First-principles data

SnO2 in Pnma, (100) surface, 9.2 Å film by DFT (PBEsol) → theoretical smallest direct gap 0.899 eV; vs measured: bulk SnO2 (rutile, P42/mnm): band gap = 3.5 eV
Sc4IrZn3 in P4/mmm, neutral Zn vacancy (site 1 of 3), 32-atom cell, from the pure elements by DFT (r2SCAN) → formation energy 1.5 eV